Calculated properties

Within ωB97X-D3(BJ), the vapor-phase abstraction reaction of WF6 with hydrogen atoms producing WF5 and HF is found to have a Hirshfeld partial charge on the W atom of the first product of 0.94 e, a H-F distance (new bond, second product) of 0.93 Å and a Mayer's bond order for the new hydrogen-fluorine bond in the second-listed product of 0.97.

the gas-phase reaction WCl5 + Si(NH2)3 → WCl4 + SiCl(NH2)3 (second reactant: a molecular model of a K centre, which is a threefold Si with an unpaired electron; surface modeled: silicon nitride) was studied in ωB97X-D3(BJ), where its Hirshfeld partial charge on the W atom of the first product equals 0.48 e, its Si-Cl distance (new bond, second product) equals 2.07 Å, its Mayer's bond order for the new silicon-chlorine bond in the second-listed product equals 1.10 and its Hirshfeld charge on Si in the second product equals 0.44 e.

the gas-phase abstraction WF6 + CH3 → WF5 + CH3F was studied in ωB97X-D3(BJ), where its Hirshfeld partial charge on the W atom of the first product equals 0.94 e, its C-F distance (new bond, second product) equals 1.39 Å, its Mayer's bond order for the new carbon-fluorine bond in the second-listed product equals 0.86 and its Hirshfeld charge on C in the second product equals -0.01 e.